Simulation summary

BSE on r2SCAN predicts that (SF3)(BF4) (trifluorosulfonium tetrafluoroborate) (No. 156) has a linear dichroism at the S 1s absorption edge of 2.13 Mb and an energy of the first S K-edge peak below the conduction band minimum (BSE) of 7.7 eV.

r2SCAN+rVV10 predicts that Li3PSe4 (Pmn21) has a crystallographic density Dx of 3.36 g/cm^3, an energy above the lowest-energy combination of other phases of 27 meV/atom and an atomization energy per atom of 3.28 eV per atom.